At the WC+SOC level, B2 CoFe shows a theoretical band gap Eg of 0.0 eV. In the lab, CoFe (phase not stated) shows a band gap of 0 eV (metallic, no gap). At the PBE level, PdInSn in Amm2 (remark: doubtful) shows a near-Fermi-level density of states (DOS, window half-width ≈ 0.2 eV) of 0.457 states/eV per atom. At the r2SCAN level, ThGeO4 in No. 88 shows an electron band mass of 0.67 m_e. According to LDA, K3Cl2I in No. 187 (external pressure of 6 GPa) has a static dielectric constant of 4. At the LDA level, TaVS5 in Pm (at 10 GPa) shows a maximum first-shell bond length around sulfur of 2.404 Å and a relative volume variation of -20.11 %. According to r2SCAN, ZrSi2O6 in No. 5 has a theoretical band gap Eg of 5.9 eV. At the PBEsol level, Cd2ZnTe3 in No. 119 (external pressure of 4 GPa) shows a lattice parameter a of 4.373 Å, a cell length c of 18.65 Å, a D_calc of 6.268 g/cc, a ⟨dNN⟩ of 2.659 Å, a smallest first-neighbour distance of tellurium of 2.589 Å and a maximum first-shell bond length around tellurium of 2.734 Å. According to PBEsol, wurtzite GaN in P63mc (+1.5% shear strain between [1-100] and [0001]) has a total energy per atom referenced to zero strain of 0.735 meV/atom and a shearing stress (τ) of 1.382 GPa. At the r2SCAN level, Hf6CN5 in No. 164 shows a lattice parameter a of 3.209 Å, a cell length c of 15.67 Å, a D_calc of 13.70 g/cc, a ⟨dNN⟩ of 2.256 Å, a smallest first-neighbour distance of hafnium of 2.248 Å and a maximum first-shell bond length around hafnium of 2.310 Å. At the WC level, L10 NiFe in No. 123 (input structure: Cmmm, No. 65) shows a net magnetization of 1.6 μ_B/atom. In the lab, Fe0.5Ni0.5 (alloy, Fm-3m) shows a saturation moment per atom of 1.56 μB (single crystal, 300 K, disordered, volume magnetization). According to PET-OMat-S (machine-learned potential), Sc2InAl3N6 in C2/m (remark: without LO-TO splitting) has a highest phonon wavenumber at q = 0 (without LO–TO splitting) of 719 cm^-1. According to rev-vdW-DF2, ordered W0.25Mo0.75O2 in No. 187 has an electron band mass of 0.65 m_e.